monoclinic Mg₂BeSi₃N₆ (space group Cc); G0W0 with the Bethe-Salpeter equation (from r2SCAN); calculated G0W0+BSE optical gap: 6.38 eV; lowest G₀W₀-BSE excitation energy at Q = 0: 6.38 eV; calculated excitonic binding energy entering the optical bandgap: 0.32 eV
monoclinic LiBe₄In₄Al₅Si₆N₂₀ (space group Pc); G0W0 with the Bethe-Salpeter equation (from r2SCAN) (remark: estimated for the indirect exciton, with the direct one at 4.88 eV); calculated G0W0+BSE optical gap: 4.74 eV
monoclinic KBC₂O₆ (space group C2); G0W0 with the Bethe-Salpeter equation (from r2SCAN) (remark: estimated for the indirect exciton, with the direct one at 6.27 eV); calculated G0W0+BSE optical gap: 5.76 eV
tetragonal Li₃NbO₄ (space group P4₁22); G0W0 with the Bethe-Salpeter equation (from r2SCAN) (remark: estimated for the indirect exciton, with the direct one at 5.02 eV); calculated G0W0+BSE optical gap: 4.90 eV